According to DFT-r2SCAN, NiMoO3 in R-3 has a volume of 10 Å³/atom.